1. C interstitial near the amorphous Al2O3/amorphous InGaZn4O7 interface, 3.5 Å into the amorphous InGaZn4O7 from interface 2, bonded to 3 O at charge +4, bonded to 1 In + 2 O at charge +2: TASK (remark: one site in one model; one charge is only metastable; the glass itself may hold the carrier; includes a wider rearrangement of the stack; the same calculation in HSE06 missed its lab check) (+3/+2) charge transition level above the VBM of amorphous InGaZn4O7 -0.28 eV
2. W on Zn's site with added H near the interface of amorphous HfO2 on amorphous InGaZn4O7, 2.7 Å into the amorphous InGaZn4O7 from interface 1: TASK (remark: one site in one model; a metastable level in HSE06; the glass itself may hold the carrier; includes a wider rearrangement of the stack; not checked against measurements) (+3/+2) charge transition level above the VBM of amorphous InGaZn4O7 1.85 eV